Computed values

α-cristobalite SiO2(101) with 4.9 single silanols per nm², band of the Si-O stretch of OH bonded to Si (mixed with the motion of the slab's own bonds; bend of OH bonded to Si; 2 modes per cell) at the reacting site before the step O-SiMe3* + MgCp2 → O-Mg(C5H5)* + Si(C5H5)Me3 (earlier: SiMe3(NMe2) binds at O-H and loses NMe2 as HNMe2), 1.6 nm² cell by GGA-PBEsol (remark: such values missed their lab check in r2SCAN+rVV10) -> intensity-weighted band center in the harmonic approximation 954 1/cm
AlN(10-10), with one NH2 on each top Al and one H on each top N, band of the bend of NH bonded to Al and Hf (mixed with the bend of NH bonded to three Al; the higher in wavenumber of 2 such; one mode per cell) at the reacting site before the step N-H* + N-Hf(NH2)3* → (N)2Hf(NH2)2* + NH3 (earlier: HfCl4 binds at N-H and loses Cl as HCl, then NH3 replaces the grafted group's Cl with NH2, releasing HCl (three times)), 0.9 nm² cell by rev-vdW-DF2 -> harmonic vibrational wavenumber ν̃ 894 1/cm
hydroxylated α-Al2O3(1-102) with terminal and bridging OH densities of 4.1 and 4.1 nm⁻², band of the O-H stretch of OH bonded to Al (one mode per cell) at the reacting site before the step O-H* + SiMe3(NMe2) → O-SiMe3* + HNMe2, A_cell = 1.2 nm² by r2SCAN+rVV10 (remark: such values missed their lab check in r2SCAN+rVV10) -> harmonic vibrational wavenumber ν̃ 3855 1/cm, Morse-estimated fundamental ν01 3669 1/cm, harmonic wavenumber with deuterium substituted for hydrogen 2807 1/cm
OH-terminated amorphous InGaZnO4 (6.9 OH nm⁻²), gain peak (mostly the antisymmetric C-H stretch of CH3 bonded to Si) in the infrared difference spectrum (after less before, reacting groups only, field normal to the surface, 20 cm-1 line width) of the step O-H* + O-SiMe2(NMe2)* → (O)2SiMe2* + HNMe2 (earlier: SiMe2(NMe2)2 binds at O-H and loses NMe2 as HNMe2), A_cell = 1.2 nm² by r2SCAN+rVV10 (remark: such values missed their lab check in r2SCAN+rVV10; one small patch, and a learned potential made the glass; the product may have lower forms) -> harmonic vibrational wavenumber ν̃ 3057 1/cm
clean (0001) surface of ruthenium, loss peak (mostly the C-O stretch of CO bonded to W; the lower in wavenumber of 2 such) in the infrared difference spectrum (after less before, reacting groups only, field normal to the surface, 20 cm-1 line width) of the step W(CO)5* → W(CO)4* + CO* (earlier: W(CO)6 dissociates at its bond to CO), A_cell = 1.0 nm² by r2SCAN+rVV10 (remark: such values missed their lab check in r2SCAN+rVV10; the product may have lower forms) -> harmonic vibrational wavenumber ν̃ 2032 1/cm
baddeleyite (ZrO2), Cl-H pair (Cl_O–H_i), charge -1, at a 3-fold site of O, C1 symmetry, local vibrational mode: the 2nd highest of 3 by HSE06 at r2SCAN's lattice -> ω_harm (72-site cell, 1 k-point) 1158 1/cm
otherwise bare Si(001)-2×1, band of the antisymmetric Si-H stretch of SiH2 bonded to two Ge (one mode per cell) at the reacting site before the step SiH2* → SiH* + H* (bridging neighbouring atoms of two dimers in one row (Ge and Ge)), A_cell = 2.4 nm² by r2SCAN+rVV10 -> harmonic vibrational wavenumber ν̃ 2184 1/cm, Morse-estimated fundamental ν01 2104 1/cm, harmonic wavenumber with deuterium substituted for hydrogen 1580 1/cm
bare Mo(110), gain peak (mostly the wag of NH2 bonded to Mo and N) in the infrared difference spectrum (after less before, reacting groups only, field normal to the surface, 20 cm-1 line width) of the step N2H4 → NHNH2* + H* (N2H4 dissociates at a bond to H), 1.1 nm² cell by r2SCAN+rVV10 (remark: such values missed their lab check in r2SCAN+rVV10; the product may have lower forms) -> harmonic vibrational wavenumber ν̃ 1078 1/cm